Computed values

With r²SCAN+rVV10, we obtain for orthorhombic TlPSeS2 (Immm) an energy separation between the two highest valence bands of 0.01 eV. Calculations on monoclinic PbVI4 (C2/m) with r²SCAN+U+rVV10 yield an in-plane hole effective mass of 1.7 m_e, a m*_DOS,h of 1.0 m_e, a Nv at room temperature of 2.6e+19 per cm³, a splitting between the top valence band and the next same-spin band of 0.35 eV and an absolute energy difference between the majority- and minority-spin VBMs of 0.40 eV. With r2SCAN, we obtain for CuAu4 (I4/mmm) an elastic stiffness C11 of 169 GPa, an elastic stiffness C12 of 145 GPa, an elastic stiffness C13 of 151 GPa, an elastic stiffness C33 of 163 GPa, an elastic stiffness C44 of 39.8 GPa and an elastic stiffness C66 of 29.3 GPa. With r2SCAN, we obtain for tetragonal BaBi2Al4O12 (I4/m) a cell volume per atom of 11.9 Å³/atom. Calculations on monoclinic Ca4GeBi (C2/c) with r2SCAN yield an average volume of calcium atoms by Bader partitioning of 21.2 Å3, an average volume of germanium atoms by Bader partitioning of 45.6 Å3 and an average volume of bismuth atoms by Bader partitioning of 63.5 Å3. Calculations on tetragonal ordered LaCu2As0.5P1.5 (P-4m2) with r2SCAN yield a Drude plasma energy ħΩ_p of 4.36 eV, a vF,rms of 8.10 ×10⁵ m/s, a ρλ of 23.6 ×10⁻¹⁶ Ω m², a smallest principal plasma frequency of 1.14 eV, an ωp,max of 5.28 eV and a ρ × λ (best axis) of 16.5 ×10⁻¹⁶ Ω m². Calculations on monoclinic BaYb(CN2)Cl2 (Cm) with r2SCAN yield a me* of 0.75 m_e. Calculations on monoclinic CsCaAsS4 (P2_1/m) with r²SCAN+rVV10 yield an electron effective mass mn* (density of states) of 1.1 m_e, a Nc at room temperature of 2.9e+19 per cm³, an energy offset of the second conduction band from the first of 0.16 eV, an effective hole mass of 1.9 m_e, a m*_DOS,h of 4.8 m_e and a Nv at room temperature of 2.6e+20 per cm³.